Q: What does DFT-r2SCAN give for ZrRh (space group Cmcm, No. 63)?
A: The density is 8.92 g/cm³, the energy above competing phases is -80 meV/atom, the cohesive energy is 6.44 eV/atom and the states at Fermi level is 0.39 per eV per atom.

Task: estimate the DFT-r2SCAN result for Cu6TiMoSe8 (space group P-42m, No. 111).
Answer: net magnetic moment 0.00 μB per atom

Task: estimate the DFT-r2SCAN result for Ti24Mo8C24O (space group Pm) (no spin).
Answer: formation energy -0.84 eV per atom

Q: What does DFT-r2SCAN give for Zr3AlO (space group Cmcm, No. 63)?
A: The shear modulus is 82 GPa and the Young's modulus is 207 GPa.

Q: What does DFT-r2SCAN give for SrPbS2 (space group P4/nmm)?
A: The calculated least direct gap is 1.64 eV.

Q: What does DFT-r2SCAN give for orthorhombic LaYO3?
A: The density is 6.00 g/cm³, the energy above competing phases is 16 meV/atom and the cohesive energy is 7.08 eV/atom.

Task: estimate the DFT-r2SCAN result for Pd2ZnSi (space group P21).
Answer: bulk modulus 159 GPa

Q: What does DFT-r2SCAN give for Sc3Ga5O12 (space group P-1, No. 2)?
A: The bulk modulus is 165 GPa.

Task: estimate the DFT-r2SCAN result for Al2Hf5N3 (space group R-3m).
Answer: formation energy -1.31 eV per atom

Q: What does DFT-HSE06 give for CuGeAsTe (space group I212121)?
A: The calculated band gap is 0.47 eV.

Q: What does r2SCAN+rVV10 give for a (010)-oriented Li2HgSiO4 surface (space group Pmn21, No. 31)?
A: The semilocal ionisation energy is 6.03 eV and the semilocal electron affinity is 4.10 eV.

Task: estimate the DFT-r2SCAN result for BaTiGeSi2O9 (space group Ama2, No. 40).
Answer: bulk modulus 115 GPa